[rev-vdW-DF2//r²SCAN+rVV10] C2H4 adsorbed on α-cristobalite SiO2(101) with 2.4 OSiMe3 and 2.4 OH per nm², coverage 0.61 per nm², intact (remark: not checked against measurements; one of several forms of this termination): adsorption energy E_ads (negative = exothermic) = -0.29 eV
[ωB97M-V//r²SCAN+rVV10] InCl3 on fluorinated m-HfO2(-111), surface F density 18.3 × 10¹⁴ cm⁻², adsorbed as the whole molecule, 0.76 per square nanometre (remark: not checked against measurements; partly dissociated, with a bond stretched by over 18%; counts from the monomer, though the vapour can be largely dimers; the surface is metastable, as it has a lower form; a bond of the surface opens): adsorption energy E_ads (negative = exothermic) = -1.23 eV
[r²SCAN+rVV10] adsorbed C2H6 on amorphous Al2O3 at an OH coverage of 7.2 groups per nm², adsorbed as the whole molecule, 0.90 per square nanometre (remark: not checked against measurements; one small patch, and a learned potential made the glass; the surface is metastable, as it has a lower form): adsorption energy E_ads (negative = exothermic) = -0.33 eV
[ωB97M-V//r²SCAN+rVV10] PH3 adsorbed on Si(100)-(2×1), with one Cl on each dimer atom, coverage 0.85 per nm², intact (remark: not checked against measurements): adsorption energy E_ads (negative = exothermic) = -0.16 eV